Calculated properties

formula; symmetry; functional; high-frequency dielectric constant (HSE06)
Pb2TiVO6; P4mm; HSE06, on the structure from r2SCAN+U; 5.37
RbAsP2O7; C2; HSE06, on the structure from r2SCAN; 2.46
pyrochlore Gd2Mn2O7; -; HSE06, on the structure from r2SCAN; 6.34
Co2AlRh3S8; R-3m; HSE06, on the structure from r2SCAN+rVV10; 10.22